Calculated properties

Within PET-OMat-S (machine-learned potential), a neutral interstitial hydrogen atom (H_i) in In8N5P3 (Pm) (supercell size: 32 atoms, reference: pure elements) is found to have a formation energy of -0.07 eV.
A neutral H interstitial in CaSc2Zr3N6 (P-1) (36-atom cell, from the pure elements) was studied in DFT-r2SCAN, where its formation energy equals 1.10 eV.
A neutral Ca-on-Ga antisite (site 2 of 3) in Ca5Ga3 (Fmmm) (32-atom cell, Ga-rich) was studied in DFT-PBEsol, where its formation energy equals 2.59 eV.
Within PET-OMAD-S (machine-learned potential), a neutral magnesium vacancy (V_Mg) in MgLa2Pd2 (P4/mbm) (supercell size: 30 atoms, reference: pure elements) is found to have a formation energy of 0.95 eV.